Computed values

Crystal, Method, Maximum C-C bond length within the adsorbate [Å]
"Rh(CH2CHCH) on Si-terminated RhSi(011) in the MnP structure, indexed with b < a < c", rev-vdW-DF2, 1.44
Mo((CH3)3CN)2(CH3NCH2)(N(CH3)2) adsorbed on Mo(110), rev-vdW-DF2, 1.54